Computed values

HSE06 on r2SCAN geometries gives an extra Na atom in densified amorphous SiO2 (charge +1, mean over cells) (remark: not checked against measurements; the glass is a bond-switching model) a barrier to migrate 10 Å from its lowest site of 0.93 eV.

PBEsol on r2SCAN geometries gives an Sb atom dissolved interstitially in amorphous SiO2 (total charge 0, sample mean over the set of cells) (remark: not checked against measurements; a learned potential made the glass) a barrier to migrate 10 Å from its lowest site of 1.46 eV.

r²SCAN gives interstitial Al in low-density vitreous SiO2 (total charge +1, sample mean over the set of cells) (remark: not checked against measurements; the glass is a bond-switching model; an electronic state is unsure) a barrier to migrate 10 Å from its lowest site of 2.44 eV.

HSE06 on r2SCAN geometries predicts that an extra Ru atom in hydrogenated amorphous silicon carbonitride (SiCN:H) with 39% H (charge 0, mean over cells) (remark: not checked against measurements; the glass is a bond-switching model; an electronic state is unsure; a saddle is unconfirmed; a lower path may be missing) has a barrier to migrate 10 Å from its lowest site of 3.43 eV.

DD-PBE0 on r2SCAN geometries predicts that an Sn atom dissolved interstitially in amorphous Si3N4 (total charge 0, sample mean over the set of cells) (remark: not checked against measurements; a learned potential made the glass; the guest binds to a flaw of the glass in some cells; may be too low, as a lower state was found; an electronic state is unsure; a lower path may be missing) has a barrier to migrate 10 Å from its lowest site of 6.04 eV.

r²SCAN predicts that an interstitial K atom in organosilicate glass (SiCOH) with CH3:Si = 1:1 (total charge +1, sample mean over the set of cells) (remark: not checked against measurements; the glass is a bond-switching model) has a barrier to migrate 10 Å from its lowest site of 0.57 eV.

HSE06 on r2SCAN geometries predicts that an Ga atom dissolved interstitially in amorphous AlN (total charge +1, sample mean over the set of cells) (remark: not checked against measurements; a learned potential made the glass; charge or spin leaves the guest in some cells; a lower path may be missing) has a barrier to migrate 10 Å from its lowest site of 3.70 eV.

DD-PBE0 on r2SCAN geometries predicts that an extra Mg atom in amorphous SiOₓ with x = 1.5 (charge 0, mean over cells) (remark: not checked against measurements; the glass is a bond-switching model; an electronic state is unsure; charge or spin leaves the guest in some cells; a lower path may be missing) has a barrier to migrate 10 Å from its lowest site of 2.83 eV.

HSE06 on r2SCAN geometries gives an Mo atom dissolved interstitially in amorphous Si4O5N2 (total charge +1, sample mean over the set of cells) (remark: not checked against measurements; a learned potential made the glass; a saddle is unconfirmed; an electronic state is unsure) a barrier to migrate 10 Å from its lowest site of 2.39 eV.

PBEsol on r2SCAN geometries gives an extra Li atom in organosilicate glass (SiCOH) with one methyl group to three Si (charge +1, mean over cells) (remark: not checked against measurements; the glass is a bond-switching model) a barrier to migrate 10 Å from its lowest site of 0.72 eV.

r2SCAN+rVV10 on r2SCAN geometries predicts that an extra Mo atom in organosilicate glass (SiCOH) with two methyl groups to three Si (charge +1, mean over cells) (remark: not checked against measurements; the glass is a bond-switching model; a lower path may be missing; a saddle is unconfirmed) has a barrier to migrate 10 Å from its lowest site of 2.07 eV.

HSE06 on r2SCAN geometries predicts that an Pb atom dissolved interstitially in amorphous SiO2 (total charge +1, sample mean over the set of cells) (remark: the same calculation in r2SCAN missed its lab check; a learned potential made the glass) has a barrier to migrate 10 Å from its lowest site of 0.94 eV.

r²SCAN gives an extra Na atom in OSG (SiCOH) with a CH3:Si ratio of 1:3 (total charge +1, sample mean over the set of cells) (remark: not checked against measurements; the glass is a bond-switching model) a barrier to migrate 10 Å from its lowest site of 0.60 eV.

PBEsol on r2SCAN geometries predicts that an Li atom dissolved interstitially in amorphous WO3 (total charge +1, sample mean over the set of cells) (remark: not checked against measurements; a learned potential made the glass) has a barrier to migrate 10 Å from its lowest site of 0.86 eV.

PBEsol on r2SCAN geometries gives an extra Mo atom in fluorosilicate glass (SiOF) with 7% F (total charge +1, sample mean over the set of cells) (remark: not checked against measurements; the glass is a bond-switching model) a barrier to migrate 10 Å from its lowest site of 0.65 eV.

PBEsol on r2SCAN geometries gives an Cu atom dissolved interstitially in amorphous ZrO2 (total charge +2, sample mean over the set of cells) (remark: not checked against measurements; a learned potential made the glass) a barrier to migrate 10 Å from its lowest site of 2.37 eV.

PBEsol on r2SCAN geometries gives an interstitial Cu atom in Si-rich hydrogenated amorphous silicon nitride (a-SiN:H) containing 13 at.% H (total charge 0, sample mean over the set of cells) (remark: not checked against measurements; the glass is a bond-switching model; the guest binds to a flaw of the glass in some cells) a barrier to migrate 10 Å from its lowest site of 1.32 eV.

r²SCAN gives one extra La atom in amorphous SiC:H containing 42% H (total charge +1, sample mean over the set of cells) (remark: not checked against measurements; the glass is a bond-switching model; a lower path may be missing) a barrier to migrate 10 Å from its lowest site of 2.96 eV.

PBEsol on r2SCAN geometries predicts that an extra K atom in amorphous MgSiO3 (charge +1, mean over cells) (remark: not checked against measurements; a learned potential made the glass; a lower path may be missing) has a barrier to migrate 10 Å from its lowest site of 2.72 eV.

r²SCAN predicts that an extra Cs atom in fluorosilicate glass (SiOF) with 7% F (charge +1, mean over cells) (remark: not checked against measurements; the glass is a bond-switching model) has a barrier to migrate 10 Å from its lowest site of 1.78 eV.

r²SCAN predicts that interstitial Li in a-C:H (36 at.% H) (total charge +1, sample mean over the set of cells) (remark: not checked against measurements; the glass is a bond-switching model) has a barrier to migrate 10 Å from its lowest site of 1.05 eV.

PBEsol on r2SCAN geometries predicts that an extra Al atom in amorphous SiOₓ with x = 1.5 (charge 0, mean over cells) (remark: not checked against measurements; the glass is a bond-switching model) has a barrier to migrate 10 Å from its lowest site of 1.88 eV.

DD-PBE0 on r2SCAN geometries gives an extra Mo atom in hydrogenated amorphous carbon (a-C:H) with 36% H (charge 0, mean over cells) (remark: not checked against measurements; the glass is a bond-switching model; an electronic state is unsure; a lower path may be missing) a barrier to migrate 10 Å from its lowest site of 4.56 eV.

r2SCAN+rVV10 on r2SCAN geometries predicts that an Cu atom dissolved interstitially in amorphous SiO2 (total charge +1, sample mean over the set of cells) (remark: the same calculation in r2SCAN missed its lab check; a learned potential made the glass) has a barrier to migrate 10 Å from its lowest site of 0.75 eV.